Calculated properties

## NaCuS (space group P63/mmc)
r2SCAN results
lattice parameter a: 3.897 Å
c: 8.062 Å
ρ_calc: 3.714 g/cm³
average nearest-neighbor distance: 2.507 Å

## MgLa2SiO6 (space group I4/m)
r2SCAN results
lattice parameter a: 5.375 Å
c: 7.649 Å
ρ_calc: 6.406 g/cm³
average nearest-neighbor distance: 1.967 Å
shortest Si–X distance (X in the first shell): 1.793 Å
longest Si–X distance (X = first-shell neighbor): 1.796 Å

## CaZrPbO5 (space group P-1), +2.4% uniaxial strain along [100]
r2SCAN results
lattice parameter a: 5.657 Å
unit-cell parameter b: 6.307 Å
c: 7.570 Å
ρ_calc: 6.082 g/cm³
average nearest-neighbor distance: 2.115 Å
shortest Pb–X distance (X in the first shell): 2.077 Å

## As4Se3 (space group R-3m), at 3 GPa
r2SCAN+D3(BJ) results
lattice parameter a: 3.731 Å
c: 37.00 Å
ρ_calc: 5.994 g/cm³
average nearest-neighbor distance: 2.595 Å
shortest Se–X distance (X in the first shell): 2.596 Å
longest Se–X distance (X = first-shell neighbor): 2.754 Å

## Rb2TlTaSe4 (space group I-42m)
r2SCAN results
lattice parameter a: 8.336 Å
c: 7.960 Å
ρ_calc: 5.236 g/cm³
average nearest-neighbor distance: 2.762 Å

## CdZnSe2 (space group Pmc21)
HSE06 results
lattice parameter a: 4.165 Å
unit-cell parameter b: 7.274 Å
c: 6.852 Å
ρ_calc: 5.371 g/cm³
average nearest-neighbor distance: 2.517 Å

## Ca3SeC3 (space group Cmmm)
HSE06 results
lattice parameter a: 5.550 Å
unit-cell parameter b: 10.85 Å
c: 4.900 Å
ρ_calc: 2.648 g/cm³
average nearest-neighbor distance: 1.997 Å
shortest Se–X distance (X in the first shell): 2.775 Å

## Mg4Hg2Te3S3 (space group P1)
r2SCAN results
lattice parameter a: 7.485 Å
unit-cell parameter b: 7.492 Å
c: 7.508 Å
ρ_calc: 4.718 g/cm³
average nearest-neighbor distance: 2.555 Å